the Cs₂In₂As₂O(010) surface (C2/m, #12) (thickness t = 10.8 Å) was studied in HSE06, where its calculated minimum direct band gap equals 1.558 eV. Within GGA-PBEsol, the ordered In₀.₅Al₀.₅Se(010) surface (P-1, #2) (thickness t = 15.1 Å) is found to have a calculated minimum direct band gap of 1.299 eV. The (110) face of Cs-Na-Bi compound CsNa₂Bi (Fm-3m, #225) (thickness t = 8.6 Å) was studied in HSE06 (remark: doubtful: the gap is so narrow that the bands may be crossed or inverted), where its calculated minimum direct band gap equals 0.064 eV. Within sX-LDA, cesium strontium bromide (CsSrBr₃) (R-3, #148) is found to have a calculated minimum direct band gap of 5.156 eV.